{"formula": "GaS3Tb4", "sg": "No. 221", "xc": "r2SCAN", "K_0 [GPa]": 88}
{"formula": "BaCu3Ga2", "sg": "No. 63", "xc": "r2SCAN", "K_0 [GPa]": 72}
{"formula": "CuZn2AlS4", "sg": "I-4", "xc": "r2SCAN", "K_0 [GPa]": 83}
{"formula": "Cu8MnAl15O32", "sg": "C2/m", "xc": "r2SCAN+U", "K_0 [GPa]": 203}
{"formula": "Ca2GeO4", "sg": "Pnma", "xc": "r2SCAN+rVV10", "K_0 [GPa]": 96}
{"formula": "BiInS2", "sg": "No. 63", "xc": "r2SCAN+rVV10", "K_0 [GPa]": 40}
{"formula": "strontium pyrotantalate", "sg": "No. 227", "xc": "r2SCAN", "K_0 [GPa]": 168}
{"formula": "Ag2GeHgSe3Te", "sg": "No. 8", "xc": "r2SCAN", "K_0 [GPa]": 42}
{"formula": "Br7Ca2Cs3", "sg": "No. 139", "xc": "r2SCAN", "K_0 [GPa]": 18}
{"formula": "HfNTa", "sg": "No. 129", "xc": "r2SCAN", "K_0 [GPa]": 236}
{"formula": "1T-niobium(IV) sulfide", "sg": "No. 164", "xc": "r2SCAN+rVV10", "K_0 [GPa]": 47, "experiment": "NbS2 (phase not stated): bulk modulus = 57 GPa"}
{"formula": "SeTi7", "sg": "No. 225", "xc": "r2SCAN", "K_0 [GPa]": 114}
{"formula": "Cl4Cs6O", "sg": "No. 167", "xc": "r2SCAN", "K_0 [GPa]": 13}
{"formula": "Ag2HgS2Se2Si", "sg": "No. 5", "xc": "r2SCAN+rVV10", "K_0 [GPa]": 45}
{"formula": "Sr2SnSe3F2", "sg": "Pnma", "xc": "r2SCAN", "K_0 [GPa]": 47}
{"formula": "B3MnNb", "sg": "No. 63", "xc": "PBEsol", "K_0 [GPa]": 297}
{"formula": "C2FeMgO6", "sg": "No. 148", "xc": "r2SCAN+rVV10", "K_0 [GPa]": 127}
{"formula": "TiNbB4", "sg": "P6/mmm", "xc": "r2SCAN", "K_0 [GPa]": 278}
{"formula": "CdTe2Tl2", "sg": "No. 14", "xc": "r2SCAN+rVV10", "K_0 [GPa]": 22}
{"formula": "Nb3Tc", "sg": "No. 123", "xc": "r2SCAN", "K_0 [GPa]": 214}
{"formula": "AlPdSr", "sg": "No. 57", "xc": "r2SCAN", "K_0 [GPa]": 56}
{"formula": "Er3Ge4Tb2", "sg": "No. 14", "xc": "r2SCAN", "K_0 [GPa]": 79}
{"formula": "Ga2GeO5", "sg": "No. 63", "xc": "r2SCAN", "K_0 [GPa]": 208}
{"formula": "AcAgBi2", "sg": "No. 129", "xc": "r2SCAN+rVV10", "K_0 [GPa]": 58}
{"formula": "Cu2MgSiSe4", "sg": "Pmn21", "xc": "r2SCAN+rVV10", "K_0 [GPa]": 68}
{"formula": "Al35IrN36", "sg": "No. 156", "xc": "r2SCAN", "K_0 [GPa]": 209}
{"formula": "BaSb3", "sg": "No. 12", "xc": "r2SCAN+rVV10", "K_0 [GPa]": 32}
{"formula": "Ni7Ta2", "sg": "No. 12", "xc": "r2SCAN", "K_0 [GPa]": 240}
{"formula": "potassium digermanate", "sg": "No. 15", "xc": "r2SCAN+rVV10", "K_0 [GPa]": 28}
{"formula": "NaAuPb2", "sg": "Cmcm", "xc": "r2SCAN", "K_0 [GPa]": 40}
{"formula": "Mg6Si2Sr", "sg": "No. 123", "xc": "r2SCAN", "K_0 [GPa]": 48}
{"formula": "Ag3BaMg2", "sg": "No. 63", "xc": "r2SCAN", "K_0 [GPa]": 39}